Calculated properties

orthorhombic Cu2GeS3 in Imm2 by LDA -> mean density of states in a window of roughly ±0.2 eV centred on E_F 0.089 states/eV per atom
hexagonal Pd5Pt in P-62m, at the lattice parameters of Pd5Ni by HSE06 -> mean density of states in a window of roughly ±0.2 eV centred on E_F 1.413 states/eV per atom
CoMn7 in Fm-3m by HSE06 (remark: not the ground state; doubtful) -> mean density of states in a window of roughly ±0.2 eV centred on E_F 0.759 states/eV per atom, modulus of rigidity (Hill average) 156.3 GPa, Young's modulus (Voigt–Reuss–Hill average) 400.8 GPa, elastic stiffness coefficient c11 422.3 GPa, elastic stiffness coefficient c12 247.9 GPa, elastic stiffness coefficient c44 230.9 GPa
cubic F6HgRb2 in Fm-3m, under uniaxial strain of +0.8% in the [001] direction by r2SCAN (remark: doubtful: the average over energy may be far from the value at the Fermi level itself, and can even change the other way) -> mean density of states in a window of roughly ±0.2 eV centred on E_F 0.957 states/eV per atom